Simulation summary

Compound  Symmetry  Case  Functional  Shortest Sn–Se separation, defect charge +2 [Å]  Distance of the Sn atom from the lattice site, charge +2 [Å]  Shortest Sn–Se separation, defect charge +1 [Å]  Distance of the Sn atom from the lattice site, charge +1 [Å]  Shortest Sn–Se separation, defect charge 0 [Å]  Distance of the Sn atom from the lattice site, charge 0 [Å]
Mg1 Se4 Zn3  P-43m  Sn(Zn), ordered phase of the alloy  DD-RSH-CAM  2.54  0.00  2.68  0.00  2.81  0.04